At the HSE level, Nb at the Sb position in stibnite (Sb2S3) (substitutional on Wyckoff site 4c, surrounded by 5 sulfur atoms at a mean 2.70 Å, atoms taken from and returned to the pure elements) (remark: a hybrid suits this metal reservoir poorly; not checked against measurements) shows a formation energy at the VBM for charge state -4 of 4.96 eV.
At the r²SCAN with HSE06 band edges level, W at the Pb position in orthorhombic perovskite PbZrO3 [Pbam] (4h site with 8 bonds to O averaging 2.73 Å, at the point in the growth window where the defect forms most readily, element-referenced μ(W) = -2.56 eV and μ(Pb) = 0 eV) (remark: not checked against measurements) shows a formation energy at the VBM for charge state +4 of -5.42 eV, a formation energy at the VBM for charge state +3 of -2.91 eV, a formation energy at the VBM for charge state +2 of -0.60 eV, a formation energy at the VBM for charge state +1 of 2.67 eV, a formation energy at the VBM for charge state -1 of 8.72 eV and a formation energy at the VBM for charge state -2 of 11.94 eV.
At the HSE level, Ba on Ga's site in ZnInGaO4 [R3m] (with the pure elements as reservoirs) (remark: not checked against measurements) shows a formation energy at the VBM for charge state +1 of 2.90 eV.
According to r²SCAN with HSE06 band edges, Li on Zr's site in HfZrO4 [P21] (an ordered alloy, in the growth that favours it most, with chemical potentials relative to the elements of -2.77 eV for Li and -9.04 eV for Zr) (remark: not checked against measurements) has a formation energy at the VBM for charge state +2 of 2.55 eV, a formation energy at the VBM for charge state +1 of 3.36 eV, a formation energy at the VBM for charge state 0 of 4.55 eV, a formation energy at the VBM for charge state -1 of 5.75 eV, a formation energy at the VBM for charge state -2 of 7.54 eV and a formation energy at the VBM for charge state -3 of 8.88 eV.
According to r²SCAN+rVV10 with HSE06 band edges + a hydrogenic model with r²SCAN's band mass, Y at the Pb position in rock salt PbS (dopant-favourable growth limit, (Δμ_Y, Δμ_Pb) = (-4.07, 0) eV with respect to the elements) (remark: not checked against measurements) has a formation energy at the VBM for charge state 0 of 0.17 eV.
At the r²SCAN with HSE06 band edges level, Cu at an interstitial site in ordered In0.25Al0.75As [P-43m] (alloy with ordered site occupancies, growth conditions best suited to forming the defect, μ_Cu − μ_Cu(elemental) = 0 eV) (remark: a lower state may be missing; not checked against measurements) shows a formation energy at the VBM for charge state +1 of 0.28 eV, a formation energy at the VBM for charge state 0 of 2.24 eV, a formation energy at the VBM for charge state -1 of 4.24 eV and a formation energy with the Fermi level at midgap of 1.35 eV.
At the r²SCAN with HSE06 band edges level, Au on Al's site in ScAl7N8 [Cm] (an ordered alloy, on the 2a site with 4 N neighbours at a mean 1.91 Å, in the growth that favours it most, with chemical potentials relative to the elements of 0 eV for Au and -2.23 eV for Al) (remark: the host itself is unstable; the chemical potentials are unsure; an unsure finite-size correction; not checked against measurements) shows a formation energy at the VBM for charge state +4 of 4.20 eV and a formation energy at the VBM for charge state -4 of 21.80 eV.
At the r²SCAN+rVV10 with HSE06 band edges level, C at an interstitial site in ordered Mg0.75Cd0.25Te [P-43m] (alloy with ordered site occupancies, growth conditions best suited to forming the defect, μ_C − μ_C(elemental) = 0 eV) (remark: a lower state may be missing; not checked against measurements) shows a formation energy at the VBM for charge state +2 of 4.10 eV, a formation energy at the VBM for charge state +1 of 4.37 eV, a formation energy at the VBM for charge state 0 of 5.16 eV, a formation energy at the VBM for charge state -1 of 7.14 eV, a formation energy at the VBM for charge state -2 of 9.68 eV and a formation energy with the Fermi level at midgap of 5.16 eV.
According to HSE, Pt at an interstitial site in 1T-HfS2 (using elemental reference phases for the atomic chemical potentials) (remark: a lower state may be missing; not converged with the cell's size; a hybrid suits this metal reservoir poorly; not checked against measurements) has a formation energy at the VBM for charge state +4 of -1.46 eV and a formation energy at the VBM for charge state +3 of -1.26 eV.
At the HSE level, Ta at an interstitial site in wurtzite BeO [P6_3mc] (using elemental reference phases for the atomic chemical potentials) (remark: a lower state may be missing; a hybrid suits this metal reservoir poorly; not checked against measurements) shows a formation energy at the VBM for charge state -1 of 22.16 eV.